DFT results

crystal & symmetry & theory & CIELAB lightness L* & a* coordinate in CIELAB color space & b* coordinate in CIELAB colour space & C*_ab \\
\hline
LaMg2Ni & Cmcm & r²SCAN & 83 & -1 & 2 & 2 \\
monoclinic Au2 Cs4 H1 Rb1 & C2/m & r²SCAN & 33 & 20 & 3 & 21 \\
orthorhombic Co3 Zn1 Zr3 & Cmcm & r²SCAN & 81 & -2 & 2 & 3 \\
monoclinic Ca1 Ni1 Zn1 & C2/m & r²SCAN & 78 & 1 & 1 & 2 \\
triclinic Nb6 Ta2 W1 & P-1 & r²SCAN & 78 & 1 & -1 & 2 \\
rhombohedral Al3 Tb1 & R-3m & r²SCAN & 81 & 0.00 & -3 & 3 \\
monoclinic K5 Pb2 S5 & C2/m & r2SCAN+rVV10 & 52 & -5 & 6 & 8 \\
monoclinic Ag3 As2 Ba1 & C2/m & r²SCAN & 71 & -1 & -2 & 3 \\
Y3Rh4Zn & R-3m & r²SCAN & 74 & 5 & 8 & 9 \\
tetragonal La1 Mo1 N3 & P4mm & r²SCAN & 65 & -1 & -6 & 6 \\
cubic Al1 Cr1 Ir1 V1 & F-43m & r²SCAN & 79 & -4 & 2 & 5 \\
Cr5Rh & Cmmm & r²SCAN & 77 & 2 & 2 & 3 \\
BaCuZn4 & C2/m & r²SCAN & 84 & -1 & 1 & 1 \\
IrZn & C2/m & r²SCAN & 80 & 1 & -2 & 2 \\
hexagonal Ru1 Ti2 V3 & P63/mmc & r²SCAN & 80 & 3 & 2 & 3 \\
rhombohedral Al3 Ru1 Y2 & R-3m & r²SCAN & 76 & 6 & -1 & 6 \\
cubic Ir1 Te2 & Pa-3 & r²SCAN & 71 & -3 & -4 & 5 \\
hexagonal Mn3 Nb2 Si1 & P63/mmc & r²SCAN & 81 & 2 & 2 & 3 \\
tetragonal Au1 Mn1 N1 Ni2 & P4/mmm & r²SCAN & 75 & 0.00 & 2 & 2 \\
monoclinic Se1 Te3 & C2/m & r2SCAN+rVV10 & 97 & 0.00 & 0.00 & 0.00 \\
tetragonal Au1 Cd2 La1 Pt1 & I4mm & r²SCAN & 77 & -4 & 13 & 13 \\
tetragonal Ba1 Cu1 Rh1 Sb2 & P4/nmm & r²SCAN & 65 & 10 & 6 & 11 \\
rhombohedral Ge3 La8 S1 Se4 & R-3m & r2SCAN+rVV10 & 61 & 2 & -1 & 2 \\
V2FeCo9 & P4/mmm & r²SCAN & 84 & 2 & 2 & 3 \\